formula  case  method  remark  stable charge with the Fermi level at the VBM of amorphous InGaZnO4 [e]  stable charge with the Fermi level at the CBM of amorphous InGaZnO4 [e]
near-interfacial V_O with a neighboring 2 O → 2 N substitution in the a-SiO2/a-InGaZnO4 stack (model 2)  1.2 angstroms inside the InGaZnO4 (amorphous) from interface 1  DFT-r2SCAN  one site in one model; shallow levels aren't counted; includes a wider rearrangement of the stack  1  0.00